DFT results

vdW-DF2 predicts that tBuOH adsorbed on bare cubic TaN(100), distorted (molecular adsorption, coverage 0.65 nm⁻²) (remark: the thin slab distorts; the surface is metastable, as it has a lower form) has a minimum O-Ta distance between adsorbate O and surface Ta of 2.32 Å.